Computed values

When C (space group Fd-3m) (+1.6% uniaxial strain along [001]) is calculated with PBEsol, the electron band mass is 0.39 m_e. When unstrained C (diamond, Fd-3m) is measured, the electron mass is 0.386 m_e (single crystal, conductivity, time-resolved cyclotron resonance). When ScTaO4 (space group I-4m2) is calculated with PBEsol (remark: doubtful), the electron band mass is 0.48 m_e.